Simulation summary

Hafnium on a lattice site in Pt [Fm-3m, no. 225] was studied in RPBE (remark: the same calculation in PBEsol missed its lab check), where its defect relaxation volume equals 3.9 Å³, its biaxial strain coefficient of the formation energy, (111) plane, tensile strain positive equals -41 meV/% and its dE_f/dε (uniaxial stress ∥ [100], tensile ε > 0) equals -9 meV/%.

amorphous indium gallium oxide (1:5 In:Ga) with one O replaced by N (in place of an O atom that was bonded to Ga at 1.87 and 1.94 Å and In at 2.16 Å, Fermi level at the bottom of the conduction band, with 1/2 N2 and 1/2 O2 as references) was studied in HSE06 (relaxed in HSE06) (remark: a learned potential made the glass; not checked against measurements, and a related check on crystals missed; one site in one model), where its defect formation energy E^f[X^q] for q = 0 equals 4.52 eV and its defect formation energy E^f[X^q] for q = -1 equals 2.86 eV.

gaseous Zr(allyl)Cl3⁺ (doublet, cation of: (allyl)trichlorozirconium) was studied in ωB97X-D3(BJ), where its largest Cl-Zr-allyl angle equals 109 degrees.

Within RPBE//rev-vdW-DF2, NO adspecies on the Si termination of C54 TiSi2(111) (remark: the same calculation in rev-vdW-DF2 missed its lab check) is found to have an adsorption energy E_ads (negative = bound) of -1.69 eV and a formation energy relative to NH3(g), H2O(g) and H2(g) of 2.41 eV.